Simulation summary

CoNi2Cu3 (No. 156), Ga-for-Ni substitution (GaNi) (next to 6 Cu and 6 Ni), 25% Ga doping by DFT (LDA) => density of states within about 0.4 eV of the Fermi energy 0.832 states/eV per atom, spin polarisation near the Fermi level -40.76 %, total spin moment ms of the cell 4.157 μB, max. atomic spin moment ms 1.571 μB
ordered Sn0.25Ge0.625Si0.125 (No. 160), Bi-for-Sn substitution (BiSn) (next to 4 Ge), 25% Bi doping by DFT-r2SCAN => density of states within about 0.4 eV of the Fermi energy 0.203 states/eV per atom
TiMo3S4Se4 (No. 25), neutral Se vacancy (VSe) (next to 1 Mo and 2 Ti), 24-atom supercell by r²SCAN+rVV10 => density of states within about 0.4 eV of the Fermi energy 0.174 states/eV per atom
rock-salt columbium carbide (No. 225) by DFT-r2SCAN => density of states within about 0.4 eV of the Fermi energy 0.353 states/eV per atom
zinc-blende iron mononitride by DFT-PBE => density of states within about 0.4 eV of the Fermi energy 0.642 states/eV per atom
KCu4As2 (No. 166) by DFT (LDA) => density of states within about 0.4 eV of the Fermi energy 0.258 states/eV per atom
NiPdGe (P-62m) by DFT-r2SCAN (remark: doubtful) => density of states within about 0.4 eV of the Fermi energy 0.386 states/eV per atom
SnW2MoS8 (No. 156), neutral S vacancy (VS) (site 6 of 8), 36-atom supercell by DFT-r2SCAN => density of states within about 0.4 eV of the Fermi energy 0.124 states/eV per atom
NbWSe2Te2 (P-6m2), Sb substituting for Te, 25% Sb by PBE+rVV10L => density of states within about 0.4 eV of the Fermi energy 0.412 states/eV per atom
SnSb2S2Te2 (No. 166) by LAK (remark: doubtful: the average over energy may be far from the value at the Fermi level itself, and can even change the other way) => density of states within about 0.4 eV of the Fermi energy 0.312 states/eV per atom
Ti4FeCo5Ga2 (No. 38) by DFT (LDA) => density of states within about 0.4 eV of the Fermi energy 1.269 states/eV per atom, spin polarisation near the Fermi level -9.12 %, max. atomic spin moment ms 1.436 μB
Co2PtNi3Si6 (No. 6), Pd-for-Ni substitution (PdNi) (site 1 of 3), 8.33% Pd doping by DFT-r2SCAN => density of states within about 0.4 eV of the Fermi energy 0.255 states/eV per atom